Computed values

DFT (PBEsol) gives SrCO3 (space group No. 160) an electron effective mass of 0.82 mₑ.

HSE06 hybrid DFT gives Na2Au2Se3S (space group No. 38) an electron effective mass of 0.59 mₑ.